SnZnCu₂SeS₃ [Cm]; mBEEF (remark: doubtful: it includes the strain energy of another functional's geometry); mixing energy relative to Cu₂ZnSnS₄ and Cu₂ZnSnSe₄ in the P4̄2m structure: 5.715 meV/atom